Simulation summary

DFT (r2SCAN) predicts that the (11-20) surface of Na6CoS4 in P63mc (ending in Na (out of NaS) over S (out of NaS), Na, Na2CoS2, Na, NaS, NaS and Na, from the bulk band edges) has an ionization potential of 3.09 eV. hybrid DFT (HSE06) predicts that a Sr4RuO6(01-12) slab in R-3c (terminated by O over Sr, from the bulk band edges) has an ionization potential of 4.86 eV. DFT (r2SCAN) gives a stannite Cu2CoSnSe4(110) slab (terminated by CoSnSe2 over Se, from the bulk band edges) an ionization potential of 5.19 eV. DFT (r2SCAN) gives a NaPrTiO4(001) slab in P4/nmm (terminated by Na over O, from the bulk band edges) (remark: 4f levels left out) an ionization potential of 5.05 eV. DFT (r2SCAN) gives a Bi7O5F11(100) slab in C2 (terminated by F over BiF, from the bulk band edges) an ionization potential of 7.12 eV. hybrid DFT (HSE06) predicts that a Cs2HgI4(010) slab in P2_1/m (terminated by I over Cs2HgI2, from the bulk band edges) has an ionization potential of 6.35 eV. DFT (r2SCAN) predicts that the (010) surface of CuCo3(PO4)4 in Pm (ending in 2 O over Co2P2O4, 2 O and 2 O, from the bulk band edges) has an ionization potential of 8.04 eV. DFT (r2SCAN) predicts that a MgZn4Se5(10-10) slab in P3m1 (terminated by Zn5Se5 over Mg2Zn3Se5, from the bulk band edges) has an ionization potential of 6.17 eV. DFT (r2SCAN) predicts that a SrCaZn2F8(001) slab in I-4 (terminated by 2 F over CaZn, from the bulk band edges) has an ionization potential of 8.78 eV. DFT (r2SCAN) predicts that a stannite-type CuZn2GaSe4(101) slab (terminated by half a layer of Cu over Se, from the bulk band edges) has an ionization potential of 5.29 eV. hybrid DFT (HSE06) predicts that a thortveitite-type Ni2As2O7(111) slab (terminated by O over O and Ni, from the bulk band edges) has an ionization potential of 8.68 eV. hybrid DFT (HSE06) predicts that the (100) surface of Ca2Al(SO4)2ClF2·4H2O in I4/m (ending in 2 H (out of O2H2) over O, 2 O (out of O2H2) and 2 H, from the bulk band edges) has an ionization potential of 8.38 eV.